| crystal | case | method | remark | log10 of the uptake rate on Mo(110) over that on SiO2 (250 °C) | log10 of the uptake rate on Mo(110) over that on SiO2 (400 °C) | log10 of the uptake rate on Mo(110) over that on SiO2 (550 °C) |
|---|---|---|---|---|---|---|
| bare Mo(110) as against amorphous SiO₂ with 4.1 × 10¹⁴ OH/cm² | initial uptake of MoCl5 after the inhibitor 1,3-dimethylimidazol-2-ylidene (100 Pa; a layer with a one-molecule gap in each cell wherever it stays), P_prec = 10 Pa | transition-state theory on r²SCAN+rVV10 (no better than guessing on published processes) | this method missed its lab check on sticking probabilities; first steps on ideal surfaces, not a film's selectivity; one patch of a glass that a learned potential made; the slab has a lower form; this approach missed its lab check on selectivity; uptake on Mo(110) may be too high; uptake on SiO2 may be too low | 1.0 | 1.8 | 2.2 |